Au3GaO4 (space group C2) was studied in HSE, where its theoretical minimum direct band gap equals 1.86 eV.

Within r²SCAN, trigonal Li2Fe3ScTe6 (space group P-31m) is found to have a shear modulus of 22 GPa and a tensile modulus of 58 GPa.

Within r2SCAN+rVV10, monoclinic Ir3O7 (space group C2/c) is found to have an enthalpy of formation of -0.85 eV/atom.

monoclinic LaBi2ScO6 (space group P21) was studied in r2SCAN+rVV10, where its theoretical bandgap energy equals 3.11 eV.

Within r2SCAN+rVV10, ZrAs2O5 (space group P2/c) is found to have an enthalpy of formation of -2.17 eV/atom.

tetragonal Mn2CuGa (space group P4/mmm) was studied in r²SCAN, where its atomic volume equals 13.7 Å3/atom.

2H-tungsten diselenide was studied in r2SCAN+rVV10, where its shear modulus equals 38 GPa and its tensile modulus equals 92 GPa. Measurements on WSe2 (P63/mmc) find a Young's modulus of 258.6 GPa (monolayer).

NaAgCuAuS2 (space group P2/m) was studied in r²SCAN, where its mass per unit volume equals 6.35 g/cm3, its energy relative to competing phases equals 37 meV/atom and its atomisation energy per atom equals 3.33 eV/atom.

rhombohedral CaHf(BO3)2 (space group R-3) was studied in r²SCAN, where its theoretical bandgap energy equals 5.71 eV.

Within HSE, triclinic CrMoN2 (space group P-1) is found to have a theoretical minimum direct band gap of 0.80 eV.

monoclinic Ti2Te3 (space group C2/m) was studied in r2SCAN+rVV10, where its net spin moment equals 0.39 μ_B/atom.

MgCo2Si4O10F2 (space group P1) was studied in r2SCAN+U+rVV10, where its atomic volume equals 11.7 Å3/atom.

Within r2SCAN+rVV10, hexagonal lithium bismuthide (space group P63/mmc) is found to have a net spin moment of 0.00 μ_B/atom.

hexagonal aluminum fluoride (space group P6322) was studied in r²SCAN, where its shear modulus equals 83 GPa and its tensile modulus equals 196 GPa.

orthorhombic MgAlBO4 (space group Pnma) was studied in r2SCAN+rVV10, where its bulk elastic modulus equals 184 GPa.

rhombohedral arsenic triselenide (space group R-3m) was studied in r2SCAN+rVV10, where its net spin moment equals 0.00 μ_B/atom.

triclinic SiSeF8 (space group P1) was studied in r2SCAN+rVV10, where its enthalpy of formation equals -2.60 eV/atom.

Within r2SCAN+U, hexagonal Cu3FeRh4O9 (space group P-6m2) (remark: the magnetic order is undecided) is found to have a site magnetic moment (max.) of 3.71 μ_B and a magnetic energy difference ΔE = E_other − E_FM (lowest-energy other order) of -324 meV per magnetic atom.

triclinic K2Nb3SbO11 (space group P1) was studied in r²SCAN, where its mass per unit volume equals 5.10 g/cm3 and its atomisation energy per atom equals 5.77 eV/atom.

monoclinic lanthanum cuprate (space group P21/c) was studied in r2SCAN+U, where its site magnetic moment (max.) equals 0.62 μ_B, its spontaneous magnetization equals 0.00 T and its magnetic energy difference ΔE = E_other − E_FM (lowest-energy other order) equals -0.5 meV per magnetic atom. Measurements on La2CuO4 (Cmce) find an ordered moment of 0.5 μB (for Cu, approximate).

Within r²SCAN, tetragonal Ni6GeSi (space group P4/mmm) is found to have an enthalpy of formation of -0.34 eV/atom.

triclinic Ni13Pt2 (space group P-1) was studied in r²SCAN, where its mass per unit volume equals 10.90 g/cm3, its energy relative to competing phases equals 91 meV/atom, its atomisation energy per atom equals 4.75 eV/atom and its N(E_F) equals 0.94 per eV per atom.

Within r²SCAN, RbBa5Fe5WO16 (space group P63mc) is found to have a mass per unit volume of 5.94 g/cm3 and an atomisation energy per atom of 5.51 eV/atom.

Within r²SCAN, CsMn2SbBr2 (space group Cmm2) is found to have an atomic volume of 30.7 Å3/atom.